Calculated properties

| Compound | Symmetry | Method | Result |
|---|---|---|---|
| hexagonal Ag₃Sn | P6₃/mmc, #194 | SCAN+rVV10 | N(E) within ~0.2 eV of EF 0.263 states/eV per atom |
| Rb2CaMgF6 | Fm-3m | PBEsol | cell volume per atom 15.2 Å3/atom |